Calculations on Zr<sub>2</sub>NbB<sub>6</sub> (space group R-3m, #166) with rMS-RPBEl yield an E<sub>f</sub> of -0.9 eV atom⁻¹.
With HSE, we obtain for Al<sub>5</sub>N<sub>3</sub>PBi (space group R3m, #160) (remark: doubtful: it includes the strain energy of another functional's geometry) an E<sub>f</sub> of -0.7 eV atom⁻¹.
Calculations on K<sub>2</sub>InYI<sub>6</sub> (space group R3, #146) with PET-OMAD-S (machine-learned potential) yield an E<sub>f</sub> of -1.4 eV atom⁻¹.
Calculations on RuGaF<sub>6</sub> (space group R-3, #148) with r²SCAN-L (remark: doubtful: it includes the strain energy of another functional's geometry) yield an E<sub>f</sub> of -2.2 eV atom⁻¹.
Calculations on Ag<sub>4</sub>CuBr<sub>5</sub> (space group R3m, #160) with HSE yield an E<sub>f</sub> of -0.5 eV atom⁻¹.
With r²SCAN, we obtain for MgVF<sub>6</sub> (space group C2/m, #12) (C2/m ordering, 56% unlike pairs) an E<sub>f</sub> of -3.3 eV atom⁻¹.
With optB88-vdW, we obtain for Ca<sub>2</sub>Cu<sub>3</sub>AlGe<sub>4</sub> (space group P-4m2, #115) (remark: doubtful: it includes the strain energy of another functional's geometry) an E<sub>f</sub> of -0.4 eV atom⁻¹.
Calculations on Zn<sub>3</sub>In<sub>3</sub>Si<sub>2</sub>TaO<sub>14</sub> (space group P321, #150) with MACE-MPA-0 (machine-learned potential) yield an E<sub>f</sub> of -2.1 eV atom⁻¹.
Calculations on PdFe<sub>5</sub>B<sub>2</sub> (space group Immm, #71) (ferromagnetic configuration) with r²SCAN yield an E<sub>f</sub> of 0.0 eV atom⁻¹.
With GGA-PBEsol, we obtain for Ag<sub>3</sub>CuAl<sub>2</sub> (space group Amm2, #38) an E<sub>f</sub> of -0.1 eV atom⁻¹.
Experimentally, AgTlTe2 (phase not stated) has a formation enthalpy of -71.5 kJ/mol, or -0.185 eV/atom (298 K, EMF). Calculations on AgTlTe2 (space group I-42d) with HSE yield an E<sub>f</sub> of -0.2 eV atom⁻¹.
Calculations on RbReF<sub>6</sub> (space group Fm-3m, #225) with SCAN+rVV10 yield an E<sub>f</sub> of -2.5 eV atom⁻¹.
With r²SCAN, we obtain for Sr<sub>3</sub>Ru<sub>2</sub>S<sub>7</sub> (space group I4/mmm, #139) an E<sub>f</sub> of -1.2 eV atom⁻¹.
With rev-vdW-DF2, we obtain for LaPtAlO6 (space group P312) (remark: doubtful: it includes the strain energy of another functional's geometry) an E<sub>f</sub> of -2.1 eV atom⁻¹.
Calculations on Pb<sub>3</sub>HgTe<sub>4</sub> (space group P-43m, #215) with SevenNet-l3i5 (machine-learned potential) yield an E<sub>f</sub> of -0.2 eV atom⁻¹.
Calculations on Ni4Cu3Ag2 (space group Imm2) with mBEEF (remark: doubtful: it includes the strain energy of another functional's geometry) yield an E<sub>f</sub> of 0.2 eV atom⁻¹.
With r²SCAN, we obtain for Ti<sub>5</sub>In<sub>11</sub> (space group P4mm, #99) an E<sub>f</sub> of -0.2 eV atom⁻¹.
Calculations on Pb3Cd2S5 (space group R-3m) with r²SCAN yield an E<sub>f</sub> of -0.7 eV atom⁻¹.
Calculations on Cu<sub>2</sub>HPSe<sub>4</sub> (space group P1, #1) with PBEsol+D3(BJ) (remark: doubtful: it includes the strain energy of another functional's geometry) yield an E<sub>f</sub> of 0.0 eV atom⁻¹.
With vdW-DF-cx, we obtain for orthorhombic ruthenium diboride (remark: doubtful: it includes the strain energy of another functional's geometry) an E<sub>f</sub> of -0.3 eV atom⁻¹.
With SCAN+rVV10, we obtain for Sr<sub>6</sub>SSe<sub>3</sub>Te<sub>2</sub> (space group C2/m, #12) (remark: doubtful: it includes the strain energy of another functional's geometry) an E<sub>f</sub> of -2.2 eV atom⁻¹.
With GGA-PBEsol, we obtain for Co<sub>2</sub>Sn<sub>3</sub> (space group P6<sub>3</sub>/mmc, #194) an E<sub>f</sub> of -0.1 eV atom⁻¹.
Calculations on Mg<sub>2</sub>HgZnTe<sub>4</sub> (space group P3m1, #156) with SevenNet-0 (machine-learned potential) yield an E<sub>f</sub> of -0.6 eV atom⁻¹.
Calculations on NpIr2 (space group Fd-3m) with PET-OMat-S (machine-learned potential) yield an E<sub>f</sub> of -0.5 eV atom⁻¹.
Calculations on Sr<sub>3</sub>Mg<sub>2</sub>Ag<sub>2</sub>Bi<sub>4</sub> (space group P-3m1, #164) with r²SCAN yield an E<sub>f</sub> of -0.7 eV atom⁻¹.
With MACE-MPA-0 (machine-learned potential), we obtain for In<sub>2</sub>PbMnCl<sub>6</sub> (space group R-3, #148) an E<sub>f</sub> of -1.1 eV atom⁻¹.
With HSE, we obtain for AlCuSSe (space group C2/m, #12) an E<sub>f</sub> of -0.7 eV atom⁻¹.
Calculations on BaCu<sub>4</sub>Sb<sub>2</sub> (space group R-3m, #166) with PET-MAD-S 1.6 (machine-learned potential) yield an E<sub>f</sub> of -0.3 eV atom⁻¹.
With GGA-PBEsol, we obtain for FeCoPt<sub>6</sub>Ni<sub>6</sub> (space group Cm, #8) an E<sub>f</sub> of 0.0 eV atom⁻¹.
Calculations on C<sub>10</sub>H<sub>4</sub>N<sub>4</sub>S<sub>4</sub> (space group P2<sub>1</sub>/c, #14) with r²SCAN+D3(BJ) yield an E<sub>f</sub> of 0.1 eV atom⁻¹.
With SCAN, we obtain for Cu4MnTe4 (space group I-42m) (remark: doubtful: it includes the strain energy of another functional's geometry) an E<sub>f</sub> of -0.2 eV atom⁻¹.
Calculations on C<sub>20</sub>H<sub>10</sub>Cl<sub>8</sub>O<sub>4</sub> (space group P-1, #2) with rVV10 yield an E<sub>f</sub> of -0.3 eV atom⁻¹.